[DFT (r2SCAN)] magnesium aluminium oxide spinel in Fd-3m, no. 227, interstitial Co (Coᵢ): nearest-neighbor Co-O distance (charge state +4) = 1.88 Å, nearest-neighbor Co-O distance (charge state +3) = 1.90 Å, nearest-neighbor Co-O distance (charge state +2) = 1.89 Å, nearest-neighbor Co-O distance (charge state +1) = 1.98 Å, nearest-neighbor Co-O distance (charge state 0) = 1.86 Å, nearest-neighbor Co-O distance (charge state -1) = 1.91 Å
[DFT (r2SCAN)] ferroelectric lithium metatantalate, Co-on-Li substitution (CoLi): nearest-neighbor Co-O distance (charge state +2) = 1.92 Å, Co displacement from the ideal lattice site, charge state +2 = 0.32 Å, nearest-neighbor Co-O distance (charge state +1) = 2.03 Å, Co displacement from the ideal lattice site, charge state +1 = 0.06 Å, nearest-neighbor Co-O distance (charge state 0) = 2.14 Å, Co displacement from the ideal lattice site, charge state 0 = 0.30 Å